Task: estimate the r²SCAN result for NaAc(CO3)2 (Pmc21).
Answer: principal EFG component V_zz at the Na site 0.91 ×10²¹ V/m², EFG asymmetry (Na) 0.94, unsigned quadrupole coupling constant (QCC) of Na 2.30 MHz, highest ν_NQR(Na) 1.31 MHz, principal EFG component V_zz at the Ac site 3.50 ×10²¹ V/m² and EFG asymmetry (Ac) 0.58